We ran r2SCAN on a self-trapped hole (STH) in Na3BP2 (P2_1/c) (remark: no self-trapped carrier was found) and found that its polaron binding energy is 0.00 eV. When a self-localized electron in NaLi3SiO4 (I4_1/a) is calculated with r2SCAN (remark: no self-trapped carrier was found), the polaron binding energy is 0.00 eV. We ran r2SCAN on a self-localized electron in CaGa2O4 (Pna2_1) (remark: no self-trapped carrier was found) and found that its polaron binding energy is 0.00 eV. When a self-trapped hole in inverse spinel MgGa2O4 (Imma) is calculated with r2SCAN, the polaron binding energy is 0.63 eV, the height of the level above the top of the valence band is 1.82 eV, the lattice distortion energy is 1.19 eV and the hopping barrier is 0.04 eV. We ran r²SCAN+rVV10 on a self-trapped electron in Sb2F7 (P21/m) and found that its polaron binding energy is 1.79 eV, its energy level below the conduction band minimum is 3.64 eV, its lattice distortion energy is 1.85 eV and its hopping barrier is 0.64 eV. When a self-trapped hole in YSi3N5 (P212121) is calculated with r2SCAN, the polaron binding energy is 0.58 eV, the height of the level above the top of the valence band is 1.54 eV, the lattice distortion energy is 0.96 eV and the hopping barrier is 0.15 eV. We ran r²SCAN+rVV10 on a self-trapped hole in C20H10BF2N3S4 (P-1) and found that its polaron binding energy is 0.09 eV. We ran r2SCAN on a self-localized electron in BaSi2P2 (P4_2mc) (remark: no self-trapped carrier was found) and found that its polaron binding energy is 0.00 eV. When a self-trapped electron in GeAsSe (C2/m) is calculated with r²SCAN+rVV10 (remark: no self-trapped carrier was found), the polaron binding energy is 0.00 eV. We ran r2SCAN on a self-localized electron in tetragonal PtS (remark: no self-trapped carrier was found) and found that its polaron binding energy is 0.00 eV. When a self-trapped hole in CaZr2TeO8 (Cmmm) is calculated with r2SCAN, the polaron binding energy is 0.57 eV, the height of the level above the top of the valence band is 1.86 eV, the lattice distortion energy is 1.29 eV and the hopping barrier is 0.30 eV. We ran r²SCAN+rVV10 on a self-trapped electron in Bi3O2S3 (I4/mmm) (remark: no self-trapped carrier was found) and found that its polaron binding energy is 0.00 eV. We ran r2SCAN on a self-trapped electron in LiNbAs2O7 (P1) and found that its polaron binding energy is 0.66 eV, its energy level below the conduction band minimum is 1.54 eV, its lattice distortion energy is 0.88 eV and its hopping barrier is 0.28 eV. We ran r2SCAN on a self-trapped hole (STH) in Sr2Al6O11 (Pnnm) and found that its polaron binding energy is 1.22 eV, its height of the level above the top of the valence band is 2.74 eV and its lattice distortion energy is 1.52 eV. When a self-trapped hole in HgCd2Te2Se (Cmc21) is calculated with r²SCAN+rVV10 (remark: no self-trapped carrier was found), the polaron binding energy is 0.00 eV. When a self-localized electron in LN-type ZnTiO3 is calculated with r2SCAN, the polaron binding energy is 0.46 eV, the energy level below the conduction band minimum is 1.22 eV, the lattice distortion energy is 0.76 eV and the hopping barrier is 0.10 eV. We ran r2SCAN on a self-trapped hole (STH) in zircon-type CaCrO4 and found that its polaron binding energy is 0.40 eV, its height of the level above the top of the valence band is 1.04 eV and its lattice distortion energy is 0.64 eV. When a self-trapped electron in BaB2Se4 (Cccm) is calculated with r²SCAN+rVV10 (remark: no self-trapped carrier was found), the polaron binding energy is 0.00 eV. When a self-localized electron in MgB9N (R-3m) is calculated with r2SCAN (remark: no self-trapped carrier was found), the polaron binding energy is 0.00 eV. We ran r²SCAN+rVV10 on a self-trapped hole (STH) in Si2SeS3 (Cm) (remark: no self-trapped carrier was found) and found that its polaron binding energy is 0.00 eV. We ran r2SCAN on a self-localized electron in Ca3In2Si3O12 (Ia-3d) (remark: no self-trapped carrier was found) and found that its polaron binding energy is 0.00 eV. When a self-trapped hole (STH) in AgAlTeSe (I2_12_12_1) is calculated with r²SCAN+rVV10 (remark: no self-trapped carrier was found), the polaron binding energy is 0.00 eV. When a self-trapped electron in α-TeO2 (P41212) is calculated with r2SCAN, the polaron binding energy is 0.48 eV, the energy level below the conduction band minimum is 2.61 eV and the lattice distortion energy is 2.13 eV. We ran r²SCAN+rVV10 on a self-trapped hole (STH) in NaCl-type BaSe (remark: no self-trapped carrier was found) and found that its polaron binding energy is 0.00 eV. When a self-localized electron in Cu2BeSiS4 (I-42m) is calculated with r2SCAN (remark: no self-trapped carrier was found), the polaron binding energy is 0.00 eV. We ran r2SCAN on a self-trapped hole in Ag3NSeO3 (R3c) (remark: no self-trapped carrier was found) and found that its polaron binding energy is 0.00 eV. When a self-trapped hole (STH) in HfO2 (P4_2/nmc) is calculated with r2SCAN, the polaron binding energy is 0.58 eV, the height of the level above the top of the valence band is 2.12 eV, the lattice distortion energy is 1.54 eV and the hopping barrier is 0.04 eV. We ran r2SCAN on a self-localized electron in Na2MgSi5O12 clinopyroxene (remark: the carrier may be free) and found that its polaron binding energy is 0.61 eV, its energy level below the conduction band minimum is 3.89 eV, its lattice distortion energy is 3.28 eV and its hopping barrier is 0.61 eV. When a self-trapped electron in NdEr3S6 (P21/m) is calculated with r2SCAN (remark: no self-trapped carrier was found), the polaron binding energy is 0.00 eV. When a self-trapped hole (STH) in RuAsP (Pmn2_1) is calculated with r2SCAN (remark: no self-trapped carrier was found), the polaron binding energy is 0.00 eV. We ran r2SCAN on a self-trapped hole (STH) in Ga7AlAs8 (F-43m) (remark: no self-trapped carrier was found) and found that its polaron binding energy is 0.00 eV. When a self-localized electron in CoSbS3 (Pnma) is calculated with r2SCAN (remark: no self-trapped carrier was found), the polaron binding energy is 0.00 eV.